Relaxed structures from a DFT study of the reaction Si2H6(g) → SiH3* + SiH3* (dissociative adsorption; SiH3 goes to the Ga atom and SiH3 to the As atom) at a threefold atom at the trench's edge and the dimer atom that it bears (bare Ga and bare As) on clean GaAs(001)-β2(2×4)

They can include metastable forms and reference structures, such as a clean host or a free molecule. Learned potentials proposed many of the starting structures, and made any amorphous part.

A slab (As56Ga44H30Si2), relaxed in r2SCAN+rVV10 with the first 56 atoms held:
132
Lattice="15.9741 0 0 0 15.9741 0 0 0 25" pbc="T T F"
H 0.833 0 6
H 3.16 0 6
H 7.154 0 6
H 8.82 0 6
H 11.147 0 6
H 15.141 0 6
H 3.16 3.994 6
H 4.827 3.994 6
H 7.154 3.994 6
H 11.147 3.994 6
H 12.814 3.994 6
H 15.141 3.994 6
H 0.833 7.987 6
H 3.16 7.987 6
H 7.154 7.987 6
H 8.82 7.987 6
H 11.147 7.987 6
H 15.141 7.987 6
H 3.16 11.981 6
H 4.827 11.981 6
H 7.154 11.981 6
H 11.147 11.981 6
H 12.814 11.981 6
H 15.141 11.981 6
As 1.997 0 6.994
As 5.99 0 6.994
As 9.984 0 6.994
As 13.977 0 6.994
As 1.997 3.994 6.994
As 5.99 3.994 6.994
As 9.984 3.994 6.994
As 13.977 3.994 6.994
As 1.997 7.987 6.994
As 5.99 7.987 6.994
As 9.984 7.987 6.994
As 13.977 7.987 6.994
As 1.997 11.981 6.994
As 5.99 11.981 6.994
As 9.984 11.981 6.994
As 13.977 11.981 6.994
Ga 1.997 1.997 8.406
Ga 5.99 1.997 8.406
Ga 9.984 1.997 8.406
Ga 13.977 1.997 8.406
Ga 1.997 5.99 8.406
Ga 5.99 5.99 8.406
Ga 9.984 5.99 8.406
Ga 13.977 5.99 8.406
Ga 1.997 9.984 8.406
Ga 5.99 9.984 8.406
Ga 9.984 9.984 8.406
Ga 13.977 9.984 8.406
Ga 1.997 13.977 8.406
Ga 5.99 13.977 8.406
Ga 9.984 13.977 8.406
Ga 13.977 13.977 8.406
As 4.015 2.007 9.81
As 11.973 1.964 9.761
As 0.047 2.077 9.761
As 8.004 2.077 9.804
As 8.001 5.906 9.8
As 4.015 5.98 9.813
As 4.014 9.99 9.812
As 11.973 9.956 9.76
As 0.046 10.059 9.764
As 8.001 10.071 9.797
As 8.005 13.895 9.808
As 4.016 13.964 9.812
As 15.955 5.949 9.9
As 12.047 5.989 9.905
As 15.956 13.938 9.899
As 12.048 13.982 9.905
Ga 8.055 -0.001 11.072
Ga 8.034 7.991 11.053
Ga 4.08 -0.001 11.157
Ga 12.332 0.077 11.233
Ga 15.787 0.105 11.164
Ga 4.077 7.985 11.166
Ga 12.304 8.062 11.23
Ga 15.796 8.085 11.166
Ga 12.198 3.887 11.275
Ga 4.107 3.992 11.29
Ga 8.051 3.991 11.346
Ga 12.195 11.883 11.274
Ga 4.107 11.976 11.29
Ga 15.924 3.92 11.356
Ga 15.924 11.906 11.353
Ga 8.053 11.977 11.351
As 10.149 0.006 12.422
As 10.11 8 12.374
As 1.952 0.01 12.452
As 1.95 7.996 12.467
As 6.09 7.983 12.473
As 6.09 15.971 12.468
As 14.079 0.739 12.819
As 14.036 3.278 12.817
As 2.097 3.989 12.767
As 6.07 3.992 12.848
As 10.083 3.978 12.76
As 14.067 8.725 12.804
As 14.033 11.261 12.813
As 2.096 11.974 12.766
As 6.069 11.972 12.849
As 10.087 11.974 12.769
Ga 2.687 1.849 13.822
Ga 9.47 1.848 13.818
Ga 2.688 6.135 13.809
Ga 9.556 6.145 13.813
Ga 2.693 9.838 13.828
Ga 2.676 14.126 13.803
Ga 9.48 14.121 13.8
Ga 9.55 9.826 13.852
Ga 6.085 1.791 14.104
Ga 6.111 6.19 14.112
Ga 6.101 9.772 14.116
Ga 6.084 14.172 14.099
H 11.663 6.279 14.545
H 11.536 9.667 14.762
H 13.888 6.383 15.45
As 4.139 1.246 15.611
As 8.03 1.245 15.619
As 4.146 6.724 15.599
As 8.069 6.722 15.61
As 4.146 9.234 15.613
As 8.044 9.234 15.621
As 4.132 14.713 15.597
As 8.035 14.709 15.606
Si 12.48 6.759 15.715
Si 12.206 9.076 15.978
H 13.504 9.77 16.145
H 11.97 6.031 16.903
H 11.314 9.375 17.127

A slab (As56Ga44H30Si2), relaxed in r2SCAN+rVV10 with the first 56 atoms held:
132
Lattice="15.9741 0 0 0 15.9741 0 0 0 25" pbc="T T F"
H 0.833 0 6
H 3.16 0 6
H 7.154 0 6
H 8.82 0 6
H 11.147 0 6
H 15.141 0 6
H 3.16 3.994 6
H 4.827 3.994 6
H 7.154 3.994 6
H 11.147 3.994 6
H 12.814 3.994 6
H 15.141 3.994 6
H 0.833 7.987 6
H 3.16 7.987 6
H 7.154 7.987 6
H 8.82 7.987 6
H 11.147 7.987 6
H 15.141 7.987 6
H 3.16 11.981 6
H 4.827 11.981 6
H 7.154 11.981 6
H 11.147 11.981 6
H 12.814 11.981 6
H 15.141 11.981 6
As 1.997 0 6.994
As 5.99 0 6.994
As 9.984 0 6.994
As 13.977 0 6.994
As 1.997 3.994 6.994
As 5.99 3.994 6.994
As 9.984 3.994 6.994
As 13.977 3.994 6.994
As 1.997 7.987 6.994
As 5.99 7.987 6.994
As 9.984 7.987 6.994
As 13.977 7.987 6.994
As 1.997 11.981 6.994
As 5.99 11.981 6.994
As 9.984 11.981 6.994
As 13.977 11.981 6.994
Ga 1.997 1.997 8.406
Ga 5.99 1.997 8.406
Ga 9.984 1.997 8.406
Ga 13.977 1.997 8.406
Ga 1.997 5.99 8.406
Ga 5.99 5.99 8.406
Ga 9.984 5.99 8.406
Ga 13.977 5.99 8.406
Ga 1.997 9.984 8.406
Ga 5.99 9.984 8.406
Ga 9.984 9.984 8.406
Ga 13.977 9.984 8.406
Ga 1.997 13.977 8.406
Ga 5.99 13.977 8.406
Ga 9.984 13.977 8.406
Ga 13.977 13.977 8.406
As 4.014 2.006 9.81
As 11.972 1.959 9.761
As 0.046 2.077 9.762
As 8 2.069 9.797
As 8 5.914 9.799
As 4.015 5.979 9.812
As 4.016 9.993 9.811
As 11.973 9.951 9.762
As 0.047 10.063 9.761
As 8.006 10.063 9.806
As 8.007 13.899 9.81
As 4.016 13.965 9.812
As 12.047 5.993 9.905
As 15.956 5.955 9.898
As 15.956 13.939 9.899
As 12.047 13.976 9.906
Ga 8.062 0.002 11.083
Ga 8.06 7.986 11.077
Ga 4.082 -0.001 11.159
Ga 12.328 0.07 11.234
Ga 15.79 0.105 11.165
Ga 4.083 7.987 11.161
Ga 12.33 8.063 11.235
Ga 15.79 8.093 11.166
Ga 12.174 3.888 11.27
Ga 4.097 3.992 11.29
Ga 8.019 3.989 11.322
Ga 12.203 11.875 11.276
Ga 4.108 11.978 11.291
Ga 8.055 11.979 11.35
Ga 15.928 3.926 11.351
Ga 15.923 11.907 11.353
As 10.155 0.009 12.433
As 10.151 7.993 12.422
As 1.953 0.01 12.453
As 6.092 -0.001 12.471
As 1.955 7.999 12.456
As 6.094 7.982 12.471
As 10.037 3.981 12.71
As 14.077 0.735 12.818
As 14.028 3.27 12.793
As 2.089 3.989 12.771
As 6.057 3.988 12.843
As 14.079 8.718 12.82
As 14.039 11.257 12.817
As 2.096 11.975 12.765
As 10.086 11.971 12.779
As 6.071 11.975 12.85
Ga 2.688 1.848 13.824
Ga 9.525 1.865 13.844
Ga 2.682 6.141 13.805
Ga 9.545 6.119 13.817
Ga 2.691 9.838 13.824
Ga 9.47 9.832 13.824
Ga 2.678 14.126 13.804
Ga 9.476 14.123 13.808
Ga 6.091 1.791 14.11
Ga 6.099 6.184 14.104
Ga 6.093 9.773 14.111
Ga 6.087 14.177 14.106
H 11.688 5.825 14.673
H 11.642 2.299 14.844
H 13.985 5.609 15.351
As 4.14 1.248 15.612
As 8.035 1.264 15.62
As 4.14 6.724 15.598
As 8.054 6.699 15.605
As 4.144 9.232 15.613
As 8.04 9.211 15.626
As 4.131 14.714 15.6
As 8.037 14.725 15.615
Si 12.595 5.273 15.738
Si 12.276 2.962 16.033
H 13.57 2.287 16.289
H 12.237 5.987 16.99
H 11.357 2.729 17.178
